DFT results

Within PBE+D3(BJ), InGaAlP3 (P3m1) (on the lattice of InGaAlAs3) is found to have a calculated VBM–CBM gap of 0.6 eV.